Simulation summary

1. α-cristobalite SiO2(101) with 4.9 single silanols per nm², band of the O-H stretch of OH bonded to Hf and Si (one mode per cell) at the reacting site before the step Hf-O-H* + ZrCl4 → Hf-O-ZrCl3* + HCl (earlier: HfCl4 binds at O-H and loses Cl as HCl, then H2O replaces the grafted group's Cl with OH, releasing HCl (three times)), 1.6 nm² cell: rev-vdW-DF2 (remark: such values missed their lab check in r2SCAN+rVV10) harmonic wavenumber 3574 cm-1